DFT results

r2SCAN predicts that NaMnSb (space group P4/nmm) has a nearest neighbours (Mn–Sb) of 2.77 Å and a nearest neighbours (Na–Sb) of 3.23 Å.
r2SCAN gives LiAgZnF₆ (space group P4₂nm) a nearest neighbours (Zn–F) of 2.01 Å, a nearest neighbours (Li–F) of 2.03 Å and a nearest neighbours (Ag–F) of 2.07 Å.